| Formula | Space group | System | Theory | Remark | Result |
|---|---|---|---|---|---|
| SiH3(NMe2) adsorbed on bare β-Ga2O3(010) | - | coverage 0.73 per nm², reacted: split into SiC2H8N (on Ga and O) and H (on Ga), 1 Si-H bond opened | ωB97M-V//r²SCAN+rVV10 | not checked against measurements; the surface is metastable, as it has a lower form; other products may be lower | adsorption energy of the reacted state relative to the gas-phase molecule (negative if exothermic) -3.91 eV |
| gas-phase DEA reaction CH3Br + e⁻ → CH3 + Br⁻ | - | - | ωB97M-V//ωB97X-D3(BJ) | not checked against measurements | thermodynamic threshold (T = 0 K) -0.33 eV |
| a-In–Ga–Zn–O with cation ratio In:Ga:Zn = 5:1:6 | - | 90 O atoms, defect-free quenched configuration #1 | r2SCAN meta-GGA | not checked against measurements; a learned potential made the glass | initial-state O 1s XPS shift (std. dev. over atoms) 0.33 eV; lowest O 1s core-electron binding energy (CEBE) shift from the site average in the initial-state picture -0.67 eV; max. initial-state O 1s BE shift (vs. the mean of these O atoms) 1.07 eV |
| oxygen vacancy in amorphous indium–gallium–zinc oxide (In:Ga:Zn atomic ratio 2:1:2) | - | independent structural model 3 with 161 atoms | DD-PBE0 + transition-state theory with r²SCAN prefactors | a learned potential made the glass; not checked against measurements | log10 of the effective defect diffusivity in cm²/s at 100 °C, Fermi level at the conduction band minimum, including trapping at charge 0 -23.4; log10 of the effective defect diffusivity in cm²/s at 200 °C, Fermi level at the conduction band minimum, including trapping at charge 0 -18.5; log10 of the effective defect diffusivity in cm²/s at 300 °C, Fermi level at the conduction band minimum, including trapping at charge 0 -15.2; log10 of the effective defect diffusivity in cm²/s at 400 °C, Fermi level at the conduction band minimum, including trapping at charge 0 -13.0 |
| subsurface interstitial H under the Si-terminated CoSi2(111) surface | - | 2.0 H atoms/nm², most stable site up to 2.58 Å deep | rev-vdW-DF2 | - | maximum host-atom displacement Δr_max 0.24 Å; lattice distortion energy of the host 0.22 eV |
| F-covered Si(001)-2×1 | - | reaction H2(g) + F* → H* + HF(g) (exchange with a surface group; the two bonds swap partners) at a surface Si atom, in-plane supercell area 2.36 nm² | rev-vdW-DF2//r²SCAN+rVV10 | not checked against measurements | transition-state energy relative to the adsorbed state 1.97 eV; ETS relative to separated reactants 1.91 eV; activation energy of the reverse reaction starting from the adsorbed products 1.34 eV; overall reaction barrier, maximum energy rise from any state to a subsequent state, including product desorption 1.97 eV |
| fluorine-passivated wurtzite ZnO(10-10) with 11.9 fluorine atoms per nm² | - | ligand transfer F* + SnCl4 → Cl* + SnFCl3, which hands Cl to a top Zn atom (originally bonded to 4 F and 1 O), 1.34 nm² slab cell | r²SCAN+rVV10 | not checked against measurements; the surface is metastable, as it has a lower form | ΔE_ads before reaction (negative if bound) -1.10 eV; energy of reaction between the separated reactants and the separated products -0.26 eV; energy of reaction from the isolated reactants to the adsorbed products, without desorption -1.36 eV; E_des(product) 1.10 eV |
| Al2BaSi2 | Pnma | geometry optimized at the r²SCAN level, axis convention b < a < c | r2SCAN meta-GGA | its Fermi surface is small, so slight doping could change this greatly | areal ballistic conductance for transport normal to the (111) plane 0.0511 ×10¹⁵ S/m² |
| m-HfO2 | - | P substitutional on Hf (P_Hf), μ_tot(q = +1) = 0 μB, μ_tot(q = 0) = 1 μB, q = +1 in a metastable atomic configuration | HSE06 hybrid DFT | one charge is never the lowest (negative U); one vibration describes it poorly; from an extrapolated curve; such values missed their lab check | dimensionless Huang–Rhys coupling constant S for the defect relaxing in charge state 0 from its charge +1 geometry 100 |
| Al at the Σ13 (431)[-111] STGB in bcc Mo | - | Mo-site substitution at the site of greatest compression, GB area per solute 1.01 nm² | r2SCAN meta-GGA | this method missed its lab check | E_seg relative to a substitutional site in bulk Mo (negative if bound) -0.15 eV |
| gas-phase dissociative ionization e⁻ + AlCl2(NEtMe) → AlCl2 + NEtMe⁺ (rearranged) + 2 e⁻ | - | - | B2GP-PLYP-D3(BJ)//ωB97X-D3(BJ) | not checked against measurements | thermodynamic threshold (T = 0 K) 9.16 eV |
| GaN | - | defect pair of F at an interstitial site and an O substitutional on N (F_i–O_N), global-minimum configuration found for each charge state | DD-r²SCAN | not checked against measurements | lowest principal value of the force dipole tensor at defect charge q = 0 (positive when it dilates the crystal) 8.3 eV; second-largest principal component of the elastic dipole tensor for charge state 0 (positive if the defect expands the lattice) 8.3 eV; P1 in the 0 charge state (elastic dipole principal values ordered P1 ≥ P2 ≥ P3, positive for dilatation of the crystal) 16.1 eV |
| the gas-phase dissociation CuCl(NCMe) → Cu(NCMe) + Cl | - | NCMe: acetonitrile | B2GP-PLYP-D3(BJ)//ωB97X-D3(BJ) | not checked against measurements | bond dissociation energy D_0 5.13 eV |
| missing C atom near the interface of SiO2 on the polar faces of 4H-SiC | - | interface 1: SiO2 on Si-face 4H-SiC(0001), depth in SiC: 1.3 Å, nearest neighbors of site: 4 Si | HSE06 hybrid DFT | one site in one model; includes a wider rearrangement of the stack; this method missed its lab check; includes rebonding | mass-weighted distortion ΔQ (0/-2) 10.9 amu^½ Å |
| Al7BN8 | Cm | Zn at an interstitial site (Zn_i), ordered phase of the alloy | r2SCAN meta-GGA | the spin is unsure; a lower state may be missing; the guest may have taken a host atom's site | N_unpaired (q = +1) 1; Zn local moment for q = +1 (PAW sphere) 0.00 Bohr magnetons |
| Al2O3 (amorphous, bare surface) | - | Cl atom (in Cl3Hf; bonded to Hf; Cl-Hf 2.30 Å) of reacted HfCl4 (split into Cl3Hf (on Al and O) and Cl (on Al)), coverage = 0.90/nm2 | r²SCAN ΔSCF on r²SCAN+rVV10 geometries | not checked against measurements; one small patch, and a learned potential made the glass; other products may be lower | Cl 2p3/2 binding energy minus that of Cl bonded to Hf in gaseous HfCl4 -0.68 eV; Cl 2p3/2 CLS in the initial-state approximation, relative to Cl bonded to Hf in isolated HfCl4 molecules 0.07 eV; Cl 2p3/2 final-state shift (screening part only) vs. Hf-bonded Cl in HfCl4(g) -0.75 eV |
| H-elimination step cyclo[CCH2CH2CHCHCH2CHCH]* → cyclo[CCCH2CH2CHCHCH2CH]* + H* on an Rh(211) slab | - | - | harmonic transition-state theory on RPBE//rev-vdW-DF2 | - | lg(k_fwd/s⁻¹) at 200 °C 5.5; lg(k_fwd/s⁻¹) at 300 °C 6.9; lg(k_fwd/s⁻¹) at 400 °C 7.9; common logarithm of the rate constant of the back reaction in s⁻¹ per site, at 300 °C and unit coverages 6.2 |
| anatase TiO2 with 1 Sr for Ti and 1 O vacancy in 8 formula units | - | lowest arrangement found, stress-free, space group P1, the ideal anatase cell's axes a ≤ b | DFT (PBEsol) | the same calculation in PBEsol on the r2SCAN+rVV10 structure missed its lab check; the anatase cell is probably only metastable; the anatase cell is partly reconstructed | optical dielectric constant along the a axis 5.73; relative permittivity at optical frequencies for E ∥ b 5.17; optical dielectric constant along the c axis 5.49 |
| reaction of TaF5 with N2H4 to form Ta(NH2NH)F4 and HF in the gas phase | - | - | ωB97X-D3(BJ) | - | entropy of reaction at 298 K and 1 bar -25.7 J/(mol K); ΔZPE_rxn -5.7 kJ mol⁻¹ |
| TiN/o-Hf0.5Zr0.5O2/TiN stack in short circuit ((001)-oriented Pca2_1 film, Ti-terminated (111) electrodes) | - | monodomain ordered-alloy film 8 cation layers thick, rock-salt TiN strained into registry with it, atomically sharp interfaces, cubic fluorite taken as zero polarization, N added to the top interface at 1/2 per outermost cation, P_down state (away from the top electrode) | RPBE on r²SCAN+rVV10 geometries | not checked against measurements; the film became distorted at an interface | electric field in the film perpendicular to the interfaces (positive in the polarisation direction) -3.4 MV/cm |
| the aqueous cleavage of the Ti-N bond of Ti(OOH)(OH)2-NHTi(OH)3 (a cluster model of titanium nitride in peroxide) by HF | - | 3 further explicit waters, etchant at 1 mol/L, a path on which the metal first binds the new group | ωB97M-V/SMD//B3LYP-D4 | this method missed its lab check; the change with temperature is unreliable; the metal has fewer neighbors than in many solids, so may react far more easily than its film; the metal may hold too few waters; ωB97M-V's barriers on metals are below measured ones; forms with a further bridge, which can be much lower, were left out | Gibbs free energy barrier at 80 °C (largest rise from the reactants or any preceding minimum) 33.1 kJ mol⁻¹; decadic logarithm of the Eyring–Polanyi rate per bond in s⁻¹ at 80 °C with etchant at 1 mol dm⁻³ 8.0 |
| monoclinic ZrO2 | - | Ar at an interstitial site (Ar_i), under the most favourable growth conditions for the dopant, Δμ_Ar = 0 eV relative to the elemental phase | r²SCAN with HSE06 band edges | a lower state may be missing; not checked against measurements | defect formation energy ΔHD,q (q = +2, EF = EV) 3.05 eV; defect formation energy ΔHD,q (q = +1, EF = EV) 4.93 eV; defect formation energy ΔHD,q (q = 0, EF = EV) 6.31 eV; defect formation energy ΔHD,q (q = -1, EF = EV) 11.12 eV; E_form (EF at midgap) 6.31 eV |
| single adsorbed molybdenum atom on (0001)-oriented titanium strained 1.5% in biaxial tension | - | - | r²SCAN+rVV10 | not checked against measurements; functionals disagree on its spin | Ed (hopping, easiest direction) 0.075 eV |
| nitrogen substituting for oxygen in amorphous In2O3 | - | O site originally coordinated by four In atoms at 2.12, 2.13, 2.26 and 2.36 Å | HSE06 (relaxed in HSE06) | a learned potential made the glass; not checked against measurements, and a related check on crystals missed; the RPA puts such levels lower in energy; one site in one model | transition level (+1/-1) below Ec 0.50 eV |
| dissociation of adsorbed HCOOH into adsorbed COOH and H on Ru(10-15) | - | - | harmonic transition-state theory on optB88-vdW//rev-vdW-DF2 | the same calculation in rev-vdW-DF2 missed its lab check on barriers; the saddle is mainly another motion than the bond's breaking | lg(k_fwd/s⁻¹) at 200 °C 11.7; lg(k_fwd/s⁻¹) at 300 °C 11.9; lg(k_fwd/s⁻¹) at 400 °C 12.1; common logarithm of the rate constant of the back reaction in s⁻¹ per site, at 300 °C and unit coverages 5.9; log10 of the reactive sticking probability at 300 °C 0.0 |
| e + BCl3(OH2) → H2O + BCl3+ + 2e (dissociative ionization, gas phase) | - | - | CCSD(T)//ωB97X-D3(BJ) | not checked against measurements | thermodynamic threshold (T = 0 K) 11.74 eV |
| MoO2I2 + BH3 → MoH(O)(BH2O)I2 (addition, gas phase) | - | - | transition-state theory with Eckart tunneling on r²SCAN-D4//ωB97X-D3(BJ) | not checked against measurements; in ωB97M-V at 300 °C it's limited by collisions, so only an upper bound; one step's saddle wasn't found in DFT; overstated, as the saddle lies below the reactants; may be far slower at low pressure | decadic logarithm of the reaction rate constant in cm³ per molecule per second at 100 °C in the high-pressure limit -9.2; decadic logarithm of the reaction rate constant in cm³ per molecule per second at 200 °C in the high-pressure limit -9.2; decadic logarithm of the reaction rate constant in cm³ per molecule per second at 300 °C in the high-pressure limit -9.2; decadic logarithm of the reaction rate constant in cm³ per molecule per second at 400 °C in the high-pressure limit -9.3 |
| Sr-site-substituted SrTiO3 in the perovskite structure (1 Zn per 4 f.u.) | - | stress-free, space group Pm | r²SCAN+rVV10 | not checked against measurements | effective coordination number (ECoN) of Sr 9.3; maximum atomic displacement of Sr relative to its ideal position 0.30 Å; average bond length at the Ti sites 1.930 Å; shortest Ti bond length 1.791 Å; effective coordination number (ECoN) of Ti 5.2; maximum atomic displacement of Ti relative to its ideal position 0.27 Å |
| gaseous TaOF3 | - | name: trifluorooxotantalum | ωB97M-V//ωB97X-D3(BJ) | - | change in cation energy upon geometry optimization from the neutral structure -0.89 eV |
| otherwise clean Ge(001)-2×1 with one P atom at the other end of the first atom's dimer | - | reaction H* + H* → H2(g) (recombinative desorption) at neighbouring atoms of two dimers in one row (Ge-H and Ge-H), in-plane supercell area 2.56 nm² | r²SCAN+rVV10 | this method missed its lab check on barriers | Ea 1.63 eV; activation energy of the reverse reaction starting from the adsorbed products 0.25 eV |
| (111)-oriented copper with 4.6 × 10¹⁴ chlorine atoms/cm² added to its bare surface | - | recoil ejection of Cl from the surface, T = 0 K, cell area A = 0.66 nm², outward recoil ⊥ surface, outermost Cl bound to 3 substrate Cu atoms | r2SCAN meta-GGA | - | mean length of its Cl-Cu bonds to the surface (before the kick) 2.37 Å; Bader charge on the kicked Cl atom before the kick -0.52 e; average net atomic charge (Bader) per Cu atom bonded to it before the recoil is applied 0.14 e |
| lanthanum- and gadolinium-doped Pca2_1 ZrO2 with the two dopants on 3.12% and 3.12% of the cation sites respectively and 1.56% of the O sites vacant for charge compensation | - | cell relaxed to zero stress, single Zr30LaGdO63 SQS, lowest-energy polarization inversion path found with no imposed uniformity, 32 f.u. | r²SCAN+rVV10 | 4f levels left out | volume per cation site (TS) 34.50 Å^3; computed band gap (at the transition state) 4.05 eV |